Calculated properties

| Formula | Case | Theory | Remark | Result |
|---|---|---|---|---|
| clean Si(001)-(2×1) | reaction SiH2Cl2(g) → SiHCl2* + H* (dissociative adsorption) at the two atoms of one dimer (bare Si and bare Si), 2.36 nm² supercell | r2SCAN+rVV10 | - | R(Si-Si) in the transition-state geometry, new bond 2.86 Å; R(H-Si) in the transition-state geometry, new bond 1.66 Å; R(Si-H) in the transition-state geometry, bond broken 1.62 Å; lower bound on the imaginary frequency of the transition state 82 cm⁻¹ |
| clean Si(001)-2×1, with one P atom in the nearest like top site that isn't bonded to the site | reaction Si2H6(g) → Si2H5* + H* (dissociative adsorption) at the two atoms of one dimer (bare Si and bare Si), 2.36 nm² cell | r2SCAN+rVV10 | - | R(Si-Si) in the transition-state geometry, new bond 2.95 Å; R(H-Si) in the transition-state geometry, new bond 1.62 Å; R(Si-H) in the transition-state geometry, bond broken 1.69 Å; lower bound on the imaginary frequency of the transition state 142 cm⁻¹ |
| clean Ge(001)-(2×1) surface with Si as the topmost atomic layer | reaction SiH2Cl2(g) → SiH2Cl* + Cl* (dissociative adsorption; the two halves go to the two atoms of one dimer) at whichever two nearby dimer atoms give the lowest path (bare Si and bare Si), 2.56 nm² supercell | r2SCAN+rVV10 | - | R(Si-Si) in the transition-state geometry, new bond 2.98 Å; R(Cl-Si) in the transition-state geometry, new bond 2.37 Å; R(Si-Cl) in the transition-state geometry, bond broken 2.18 Å; lower bound on the imaginary frequency of the transition state 53 cm⁻¹ |
| H-terminated Si0.75Ge0.25(001)-(2×1), pseudomorphically strained to Si (−1.0%) | reaction SiCl2(g) + H* → SiHCl2* (insertion in a surface bond) at a surface Si atom, 2.36 nm² supercell | r2SCAN+rVV10 | one random arrangement of the alloy | R(Si-Si) in the transition-state geometry, new bond 2.34 Å; R(Si-H) in the transition-state geometry, new bond 1.67 Å; R(Si-H) in the transition-state geometry, bond broken 1.83 Å; lower bound on the imaginary frequency of the transition state 340 cm⁻¹ |
| Si(001)-(2×1) with spectator H adatoms and a single Ga atom buried directly below the reaction site | reaction Si2H6(g) → SiH3* + SiH3* (dissociative adsorption) at the two atoms of one dimer (bare Si and bare Si), 2.36 nm² supercell | r2SCAN+rVV10 | - | Si-Si distance at the transition state (a bond that the reaction forms, shorter of two) 2.54 Å; Si-Si distance at the transition state (a bond that the reaction forms, longer of two) 2.88 Å; TS bond length of the Si–Si bond that is cleaved 2.43 Å; lower bound on the imaginary frequency of the transition state 213 cm⁻¹ |
| bilayer-stepped 4H-SiC(000-1):H surface | reaction SiCl2(g) + H* → SiHCl2* (insertion in a surface bond) at a surface Si atom at a step's edge, 2.62 nm² supercell | r2SCAN+rVV10 | - | R(Si-Si) in the transition-state geometry, new bond 2.47 Å; R(Si-H) in the transition-state geometry, new bond 1.60 Å; R(Si-H) in the transition-state geometry, bond broken 1.98 Å; lower bound on the imaginary frequency of the transition state 369 cm⁻¹ |
| H-terminated Si(001)-(2×1) apart from the reaction site, with one Sb atom in the nearest equivalent top-layer site not bonded to the reaction site | reaction Si2H6(g) → SiH3* + SiH3* (dissociative adsorption) at the two atoms of one dimer (bare Si and bare Si), H-free Sb, 2.36 nm² cell | r2SCAN+rVV10 | - | Si-Si distance at the transition state (a bond that the reaction forms, shorter of two) 2.56 Å; Si-Si distance at the transition state (a bond that the reaction forms, longer of two) 2.91 Å; TS bond length of the Si–Si bond that is cleaved 2.43 Å; lower bound on the imaginary frequency of the transition state 215 cm⁻¹ |
| H-terminated Si0.25Ge0.75(001)-(2×1) apart from the reaction site | reaction Si2H6(g) → SiH3* + SiH3* (dissociative adsorption) at the two atoms of one dimer (bare Si and bare Si), 2.51 nm² supercell | r2SCAN+rVV10 | one random arrangement of the alloy | Si-Si distance at the transition state (a bond that the reaction forms, shorter of two) 2.58 Å; Si-Si distance at the transition state (a bond that the reaction forms, longer of two) 2.90 Å; TS bond length of the Si–Si bond that is cleaved 2.46 Å; lower bound on the imaginary frequency of the transition state 238 cm⁻¹ |